DFT results

rhombohedral LaAlO3 (space group R-3c), interstitial La by HSE06 -> FWHM at room temperature of the luminescence from hole capture by a centre of charge +2 0.41 eV
(001) CuAu-ordered GaAlN2 surface, top layer a half-occupied layer of Ga, then N by r²SCAN -> ESS − EV (filled surface states) 0.39 eV, energy separation of unfilled surface states below the conduction-band bottom 1.27 eV, mean tensile surface stress (τ11 + τ22)/2 -1.9 N/m
Ta0.5Nb0.5C (space group Fm-3m), random-alloy phase by r²SCAN -> average Nb–C nearest-neighbor distance 2.24 angstrom, average Ta–C nearest-neighbor distance 2.23 angstrom
Ga0.625In0.375Se (space group P-6m2), random-alloy phase by HSE06 -> theoretical band gap 1.53 eV
BaPtCl6 (space group C2/c), O on the Cl site, site 8f at 0.2 0.49 0.5 by r2SCAN+rVV10 with HSE06 band edges -> number of unpaired electrons per defect of charge +1 0.00, number of unpaired electrons per defect of charge 0 1, number of unpaired electrons per defect of charge -1 0.00
Be2Si2As3P (space group C2), Be on the Si site, in the growth that favours it most by r2SCAN with HSE06 band edges (remark: further charges may be stable) -> formation energy for EF in the middle of the band gap 0.58 eV
Sr3Rh (space group Cmcm) by r2SCAN+rVV10 -> E_exf per unit area 47.9 meV/Å², exfoliation energy per atom 255 meV per atom, monolayer density of states at the Fermi level 0.46 per eV per atom, work function of the layer 2.73 eV, layer thickness between outermost atomic planes 4.29 angstrom
La3GaO6 (space group Cmc2_1), interstitial H, in the growth that favours it most by r2SCAN with HSE06 band edges -> charge-state +1 formation energy (EF at the VB maximum) -2.14 eV, charge-state -1 formation energy (EF at the VB maximum) 4.93 eV
Na3DyCl6 (space group P2_1/c), Cl vacancy, site 4e at 0.25 0.69 0.42, in the growth that favours it most by r2SCAN+rVV10 with HSE06 band edges -> charge-state +1 formation energy (EF at the VB maximum) -3.71 eV, charge-state 0 formation energy (EF at the VB maximum) 1.49 eV, charge-state -1 formation energy (EF at the VB maximum) 7.29 eV
(001) BaPd2S4 surface (space group P2_1/m), top layer a half-occupied layer of Ba2S2, then S, from the bulk band edges by HSE06 -> ionization energy 4.36 eV
MgNH (space group P6/m), Si on the N site, site 6k at 0.08 0.35 0.5 by r2SCAN with HSE06 band edges (remark: further charges may be stable) -> number of unpaired electrons per defect of charge +3 0.00, number of unpaired electrons per defect of charge +1 0.00, number of unpaired electrons per defect of charge 0 1, number of unpaired electrons per defect of charge -1 0.00
Ca2PtSnO6 (space group P21/c), interstitial H by r2SCAN with HSE06 band edges -> FWHM at room temperature of the luminescence from hole capture by a centre of charge 0 0.59 eV
(021) Mg2Nb2O7 surface (space group C2/m), top layer O, then O by r²SCAN -> O surface-atom displacement along the outward normal, referenced to the slab center -0.10 angstrom
Ag2GaBO4 (space group I-4), Ag vacancy, site 2c at 0 0.5 0.25, in equilibrium with the phases into which the crystal would decompose by r2SCAN with HSE06 band edges -> charge-state 0 formation energy (EF at the VB maximum) 0.47 eV, charge-state -1 formation energy (EF at the VB maximum) 1.54 eV
WMoSe4 (space group P-6m2), interstitial H by DD-RSH-CAM -> ε(+1/0) − Ev 1.25 eV, Ec − ε(+1/0) 0.17 eV, ε(0/-1) − Ev 1.40 eV, Ec − ε(0/-1) 0.02 eV
Zr4GaN2 (space group Cmcm) by r²SCAN -> E_form -1.37 eV per atom
Cu0.367Ag0.633GaO2 (space group R-3m), random-alloy phase by r²SCAN -> E_mix 12.2 meV per atom, symmetric Margules parameter W 0.211 eV per shared site, crystal density 6.94 g/cm3, relative volume deviation from Vegard's law 0.0 %
MgHg2S3 (space group Cmc2_1), Hg on the S site, site 8b at 0.16 0.33 0.88, in the growth that favours it most by r2SCAN+rVV10 with HSE06 band edges (remark: further charges may be stable) -> charge-state +2 formation energy (EF at the VB maximum) -0.93 eV, charge-state 0 formation energy (EF at the VB maximum) 2.13 eV, charge-state -1 formation energy (EF at the VB maximum) 4.25 eV, charge-state -2 formation energy (EF at the VB maximum) 6.07 eV
Ir2S3 (space group Pbcn), Se on the S site, site 8d at 0.15 0.11 0.39, in the growth that favours it most by r2SCAN with HSE06 band edges -> formation energy for EF in the middle of the band gap 0.24 eV
LiHo3Ge2O8F2 (space group C2/c), Cl on the O site, site 8f at 0.16 0.43 0.37 by HSE06 (remark: 4f levels left out) -> ε(+1/-1) − Ev 4.17 eV, Ec − ε(+1/-1) 2.01 eV
Cs2HfF6 (space group P-3m1), interstitial H by HSE06 -> ε(+1/-1) − Ev 6.41 eV, Ec − ε(+1/-1) 3.17 eV
zinc blende SiGe, As on the Si site next to a Ge vacancy, an ordered alloy by HSE06 (remark: As_Si–v_Ge(0) can rearrange into a lower defect; shallow levels aren't counted) -> maximum stable charge 0 e
(201) melilite-type Ba2ZnGe2OS6 surface, top layer S, then S, S and Ge by r²SCAN -> S surface-atom displacement along the outward normal, referenced to the slab center -0.10 angstrom
NiAs-type MgTe (space group P63/mmc), I on Te's site by HSE06 -> ε(+1/0) − Ev 1.50 eV, Ec − ε(+1/0) 0.01 eV